Simulation summary

Crystal & Symmetry & Method & Result & lab value \\
\hline
strontium bismuth tantalum oxide (SrBi$_2$Ta$_2$O$_9$) & I4/mmm & r²SCANh & high-frequency dielectric constant 5.15; min. optical phonon freq. (Γ point) -62 cm-1; highest Γ-point phonon frequency including LO–TO splitting 798 cm-1 & SrBi2Ta2O9 (Cmc21): electronic permittivity 5.3 \\
chalcopyrite silver thioaluminate & - & r2SCAN & high-frequency dielectric constant 5.29 & - \\
wurtzite-stannite copper cadmium germanium sulfide & Pmn2$_1$ & r²SCANh & high-frequency dielectric constant 6.81; min. optical phonon freq. (Γ point) 50 cm-1; highest Γ-point phonon frequency including LO–TO splitting 411 cm-1; average Born effective charge of Ge 2.84 e; highest principal index of refraction 2.65 & - \\
Cu2ZnSiTe3S & Cm & r²SCANh & high-frequency dielectric constant 8.66; min. optical phonon freq. (Γ point) 63 cm-1; highest Γ-point phonon frequency including LO–TO splitting 454 cm-1 & - \\